PW91 gives orthorhombic Al1 Ga1 N5 Sc3 (Imm2, #44) (+1.5% biaxial strain in the (010) plane) a theoretical smallest valence-to-conduction band gap at the same k-point of 1.072 eV.